Within rev-vdW-DF2, substitutional Hf on the B site (Hf_B) in freestanding monolayer h-BN (remark: depends on the cell's size; a lower bound, as the guest's own compounds aren't counted; not checked against measurements) is found to have a formation energy when neutral (B-rich, with Hf from hcp Hf) of 4.00 eV and a formation energy when neutral (N-rich, with Hf from hcp Hf) of 1.45 eV.

Within r2SCAN+rVV10, a vacancy of Pt beside an adatom of H in free-standing monolayer 1T-PtSe2 (remark: depends on the cell's size; the same atoms are lower as another defect; not checked against measurements) is found to have a formation energy when neutral (from H2 gas and fcc Pt) of 3.23 eV.